Calculated properties

[SevenNet-0 (machine-learned potential)] Fe6CoNi2Si3 [No. 44]: formation energy per atom = -0.35 eV per atom
[rMS-RPBEl] TaAu [No. 123], 3 + 3 superlattice: formation energy per atom = -0.14 eV per atom
[r2SCAN+SOC] RhCu5 [No. 155]: formation energy per atom = 0.03 eV per atom
[hybrid DFT (HSE06)] NbGe2 [No. 139] (remark: doubtful: it includes the strain energy of another functional's geometry): formation energy per atom = -0.32 eV per atom; vs experiment: NbGe2 (hexagonal, P6222): formation enthalpy -87.1 kJ/mol (298 K, derived from disproportionation temperature and thermodynamic data)
[WC] Ti4Pt4Ge3Si [No. 38] (remark: doubtful: it includes the strain energy of another functional's geometry): formation energy per atom = -0.92 eV per atom
[hybrid DFT (HSE06)] Cd7S4Se3 [Imm2]: formation energy per atom = -0.77 eV per atom
[TM] LiPdAu6 [No. 139]: formation energy per atom = -0.15 eV per atom
[PET-OMat-S (machine-learned potential)] RuPt2NiAl4 [Cmmm]: formation energy per atom = -0.84 eV per atom
[DFT (PBEsol)] InTi2AlSb4 [No. 160]: formation energy per atom = 0.00 eV per atom
[PET-OMAD-S (machine-learned potential)] BAl3SbAs3 [No. 156]: formation energy per atom = -0.03 eV per atom
[optB88-vdW] YScCdAg [F-43m]: formation energy per atom = -0.31 eV per atom
[LAK] Ga2O3 [No. 160]: formation energy per atom = -2.12 eV per atom; vs experiment: Ga2O3 (C2/m): formation enthalpy -1089 kJ/mol, or -2.257 eV/atom (298.15 K)